β-ZrF4(100) slab, reaction Zr(NH2)* + F* + NH3(g) → Zr(NH2)2* + HF(g) at a top Zr atom (originally bonded to 6 F), surface unit cell of 1.54 nm²; r2SCAN+rVV10 (remark: not checked against measurements; a state may be metastable); reaction energy of ligand uptake 0.95 eV
amorphous In-Ga-Zn oxide (In:Ga:Zn = 1:4:1), Ga atom (with a share of the trapped electrons; neighbours O at 1.91, 1.98, 2.00 and 2.13 Å; nearest metal Ga at 2.67 Å; 1.66 Å from the defect) at an O vacancy (charge 0; the missing O was bonded to 1 In and 2 Ga; nearest metals Ga at 1.3 Å, Ga at 1.7 Å, In at 2.5 Å, Ga at 3.1 Å and Ga at 3.4 Å); r2SCAN (remark: not checked against measurements; a learned potential made the glass; with the core hole its sign may differ); initial-state ΔBE(Ga 1s) vs. the Ga mean in the defect-free film 0.20 eV; initial-state Ga 1s core-level binding energy shift relative to the same atom in the defect-free structure 0.23 eV
asymmetric 27.8° grain boundary (2 -8 7)/(-10 4 1) (Σ13) in CsCl-type RuAl; r2SCAN (remark: a lower structure may exist); maximum interstitial hole radius, hole centre to nearest atom centre 2.17 Å
gaseous Si(OCH3)2(CH2CH2CH3)(OSiH2OSiH2OSiH2OSiH2OCH3); ωB97X-D3(BJ); magnitude of the dipole moment 1.14 D
dissociative electron capture by W(CO)2(NO) in the gas phase giving W(CO)2 + NO⁻; r2SCAN-D4//ωB97X-D3(BJ) (remark: not checked against measurements); E_th (thermochemical, 0 K) 3.36 eV
dried amorphous SiO2 substrate with exposed, strained silicon sites and 1.4 × 10¹⁴ free OH groups per cm², Hf atom (bonded to 4 I, and to O of the surface) of intact adsorbed HfI4, at a coverage of 0.69/nm²; HSE06 ΔSCF on r2SCAN+rVV10 geometries (remark: not checked against measurements; one small patch, and a learned potential made the glass; the surface is metastable, as it has a lower form; at best metastable, as a reacted form is lower; less sure for a transition metal in a compound); XPS chemical shift of Hf 4f7/2 vs. Hf bonded to 4 I in HfI4(g) -0.50 eV
B2 nickel monoaluminide, tantalum-for-aluminum substitution (Ta(Al)); r2SCAN (remark: not checked against measurements); elastic dipole P, with P_ij = P δ_ij (positive for expansion of the host) 7.5 eV
bare TiO2 anatase (101) surface, O atom (bonded to H and C, and to Ti of the surface) of intact adsorbed MeOH, at a coverage of 0.86/nm²; r2SCAN ΔSCF on r2SCAN+rVV10 geometries; binding energy E_b of the oxygen 1s level with respect to the vacuum level of the surface without adsorbates (calibrated to one measured line) 539.22 eV; binding energy offset of the oxygen 1s photoemission peak from the substrate's own peak 3.64 eV; O 1s initial-state shift vs. the substrate line 1.41 eV; O 1s XPS shift due to final-state effects, measured from the substrate's own peak 2.23 eV
gas-phase dissociative electron attachment e⁻ + TaF5(NHMe2) → TaF4(NHMe2) + F⁻; r2SCAN-D4//ωB97X-D3(BJ) (remark: not checked against measurements); E_th (thermochemical, 0 K) 3.12 eV
bare (100) face of TaC, surface Ta atom (bonded to 6 C; 2.3 Å below the surface's top heavy atom; one of 13 alike); RPBE ΔSCF on r2SCAN+rVV10 geometries (remark: its lab check passed, but had no case like this); binding energy offset of the tantalum 4f7/2 photoemission peak from the substrate's own peak -0.14 eV
bare (111) face of copper, HfCl4 adsorbed on a full inhibitor layer of diethyl sulfide (bound by Et2S → C4H9S* + ½ H2; 2.7 per nm²), less one molecule per cell,, surface cell area 1.48 nm², p = 10 Pa; transition-state theory on r2SCAN+rVV10 (remark: not checked against measurements; with estimated vibrations); log10(θ) at adsorption-desorption equilibrium for the intact molecule, 250 °C, reactions ignored 0.0
cleavage of the Si–N bond of the silicon nitride cluster model Si(NH2)3-NH2 by HCl in aqueous solution, direct mechanism with no adduct intermediate, 3 additional explicit waters, preformed etchant complex at 1 mol/L; ωB97M-V/C-PCM//B3LYP-D4 (remark: this method missed its lab check); free energy of the pre-reaction complex with respect to the isolated reactants at 25 °C -41.5 kJ mol⁻¹; ΔG_TS vs. isolated reactants (Si–Cl formation + Si–N scission, T = 25 °C) 17.6 kJ mol⁻¹; relative free energy of the product complex (PC) at 25 °C, with the sum of the isolated reactants set to zero -60.2 kJ mol⁻¹
interstitial H in amorphous In-Ga-Zn oxide (In:Ga:Zn = 3:1:2); HSE06 (relaxed in HSE06) (remark: a learned potential made the glass; not checked against measurements); σ_sites of the minimum single-hop proton hopping barrier to another O, q = +1 0.22 eV
monoclinic hafnium(IV) oxide (P21/c), defect pair of a magnesium-for-hafnium substitution and a carbon-for-oxygen substitution (Mg(Hf)–C(O)), most stable configuration of each charge state; r2SCAN (remark: the supercell may bias an open shell's anisotropy; not checked against measurements); P_min (q = +1, E_F at VBM), lowest principal value of the elastic dipole tensor P_ij (P > 0 for expansion) -7.4 eV; median eigenvalue of P_ij for q = +1 and E_F = E_v (positive = lattice expansion) -5.1 eV; maximum principal elastic dipole, charge +1, E_F − E_VBM = 0 (positive for expansion) 7.6 eV
O vacancy close to the Si(001)/HfSiO4 interface, 5.7 Å into the amorphous HfSiO4 from interface 2, the lower (001) face of Si against HfSiO4, at a site bonded to 2 Si, Fermi level at the VBM of Si, against O2 molecules; HISS (remark: one site in one model; not converged with the cell's size; a lower structure may be missing; not checked against measurements); formation energy of the defect with charge q = +2 5.16 eV
Al adatom on Al/Au-terminated fluorite AuAl2(110), bulk-truncated surface; PBEsol + transition-state theory with r2SCAN vibrations (remark: the same calculation in r2SCAN missed its lab check on pure metals' adatoms; this ideal face wouldn't be stable in equilibrium); log10 of the defect diffusivity along [-110] in cm²/s at 300 °C -6.2
a-InGaZnO (In:Ga:Zn = 5:1:6), O atom (of a hydroxyl; neighbours Zn at 2.02 Å (which has 4 O), In at 2.13 Å (5 O), In at 2.52 Å (6 O); H at 1.014 Å; 1.01 Å from the defect) at interstitial H (charge +1; as a hydroxyl; nearest metals Zn at 2.5 Å, In at 2.5 Å, Ga at 2.6 Å, Zn at 2.7 Å and Zn at 3.0 Å), broadening of 1 eV, energy axis shifted so the ZnO peak matches experiment; LAK with a full core hole on r2SCAN geometries (remark: such values missed their lab check; a learned potential made the glass; includes a lasting rearrangement of the glass); O K-edge absorption threshold (taken at a cross-section of 0.25 Mb) 532.62 eV; intensity-weighted mean energy of the O K-edge absorption (528–548 eV) 539.50 eV; X-ray absorption peak energy E_p (O K edge, 1st of 2 peaks) 533.7 eV; hν at the 2nd of 2 O K-edge absorption maxima 539.0 eV
gas-phase dissociative ionization e⁻ + LaCl3(SMe2) → LaCl2(SMe2) + Cl⁺ + 2 e⁻; B2GP-PLYP-D3(BJ)//ωB97X-D3(BJ) (remark: not checked against measurements); E_th (thermochemical, 0 K) 18.51 eV
an O vacancy in amorphous InGaZnO4, mean over samples, Fermi level at the conduction band minimum, against ½O2; r2SCAN (remark: a learned potential made the glass; not checked against measurements); minimum formation energy among the sites for charge +2 1.94 eV; minimum formation energy among the sites for charge 0 2.78 eV
a regular O atom near the interface of amorphous SiO2 on amorphous InGaZnO4, 1.3 Å into the amorphous InGaZnO4 from interface 1, total charge +1, reaction: O-H → H on another O, sought towards the channel's middle; r2SCAN (remark: one path at one site in one model; may include a change elsewhere in the stack; only H's modes are counted; not checked against measurements); ZPE(TS) − ZPE(initial state), H isotope -0.128 eV; ΔE_ZPE‡ (forward, D) -0.090 eV; zero-point energy correction to the reverse barrier for hydrogen -0.131 eV; ZPVE correction to the reverse reaction barrier with D -0.093 eV; ΔE_ZPE (reaction, H) 0.004 eV; ΔZPE of reaction for D 0.002 eV
single interstitial Ga atom in a-Al2O3, lowest-energy site per supercell, averaged over supercells; DD-PBE0 on r2SCAN geometries (remark: not checked against measurements; a learned potential made the glass; charge or spin leaves the guest in some cells; an electronic state is unsure); (+1/0) thermodynamic transition level above the valence band edge 6.04 eV
transition state in the aqueous cleavage of the Ge-Si bond of Ge(OSiH3)3-SiH3 (a cluster model of SiGe under its native oxide) by water, 3 further explicit waters, in pure water, direct path with no adduct; at this point: Ge-O forms, Ge-Si breaks and H transfer; B3LYP-D4/C-PCM; length of the Ge–Si bond to the leaving group 3.481 Å; modulus of the imaginary frequency ω_i 109 1/cm; Ge-O distance (forming bond) 1.789 Å; attack angle relative to the bond to the leaving group 69 °
adsorbate-free Mo (110) facet, C atom (bonded to 3 C) of intact adsorbed Pt(MeCp)Me3, at a coverage of 0.89/nm²; r2SCAN+rVV10 (remark: partly dissociated, with a bond stretched by over 18%); smallest bond length d(C–C) 1.40 Å; max. C-C bond distance 1.49 Å; height along the surface normal, measured from the adsorbate-free slab's topmost heavy atom 3.4 Å
perovskite BaTiO3 with 1 Ca for Ti and 1 O vacancy in 8 formula units, lowest arrangement found, stress-free, space group P1, pseudocubic axes a ≤ b ≤ c; r2SCAN+rVV10 (remark: not checked against measurements; a lower form of the perovskite cell exists; functionals give different space groups; the cell is polar, so this may be a frozen ferroelectric's response; includes local shifts around the defects); formal-charge ionic polarization 9.9 μC/cm²
the gas-phase ligand exchange TiBr4 + Zn(C2H5)2 → Ti(C2H5)Br3 + Zn(C2H5)Br; PW6B95-D3(BJ)//ωB97X-D3(BJ) (remark: not checked against measurements; part of the path wasn't followed, so the barrier may be higher); ΔH‡ (298 K, singlet, vs. separated reactants) -13.5 kJ mol⁻¹
solution-phase reaction H2O + Si(OH)(GeH3)3 → Si(OH)2(GeH3)2 + GeH4 (solvent: water), 1 M in pure H2O, no dissociation, no explicit solvent waters; DLPNO-CCSD(T)/CBS//B3LYP-D4 plus ωB97M-V/SMD solvation (remark: checked against only a few measurements); Gibbs free energy of reaction at 25 °C -80.2 kJ mol⁻¹
fluorinated α-Al2O3(1-102), with 8.2 terminal F and 8.2 bridging F per nm², etch step *AlF3 + HCl(g) → *AlF3-Cl + H (on 1 O) (HCl splitting its H-Cl bond), 1.22 nm² supercell; rev-vdW-DF2//r2SCAN+rVV10 (remark: not checked against measurements; the surface is metastable, as it has a lower form); E_ads = E(surface + reactant) − E(surface) − E(reactant) -0.28 eV
Rh substituted at the Ta position in non-crystalline Ta4N5, mean across local environments, one per site; PBEsol on r2SCAN geometries (remark: not checked against measurements; a learned potential made the glass; sites were chosen for an easy hop of the host's atom); vacancy exchange barrier with a neighboring Ta vacancy 0.94 eV
gaseous WF5⁻, triplet, anion of: tungsten pentafluoride; PBE0-D3(BJ)//ωB97X-D3(BJ) (remark: the singlet is spin-contaminated, so the true gap is probably about twice this); ΔE(triplet → singlet) excluding zero-point energy 0.27 eV
SiCl3OCH(CH2N(CH3)2)(CH3) on Si-terminated NiSi2(111); rev-vdW-DF2 (remark: this method missed its lab check); E_ads (negative if bound) -1.15 eV; formation energy (against CH4(g), NH3(g), H2O(g), SiH4(g), HCl(g) and H2(g)) 0.02 eV
amorphous Ga-Zn-O with Ga:Zn = 1:1, Zn atom (bonded to 4 O; 3.14 Å from the defect) at interstitial H (charge -1; as a hydroxyl; nearest metals Ga at 2.4 Å, Zn at 2.4 Å, Zn at 2.7 Å, Zn at 3.1 Å and Zn at 3.2 Å); r2SCAN (remark: such values missed their lab check; a learned potential made the glass; metals trap two of the electrons, and in HSE06 such forms are almost never as stable as charge +1; includes a lasting rearrangement of the glass); ⁶⁷Zn quadrupolar coupling constant C_Q -17.8 MHz; EFG tensor asymmetry 0.75
gas-phase reaction MoOF4 + H2 → Mo(O)HF3 + HF; PBE0-D3(BJ); absolute value of the TS imaginary frequency 891 1/cm; transition-state H-H bond length (bond being broken) 1.020 Å; transition-state Mo-F bond length (bond being broken) 2.151 Å; forming F-H bond length in the transition state 1.140 Å; forming Mo-H bond length in the transition state 1.932 Å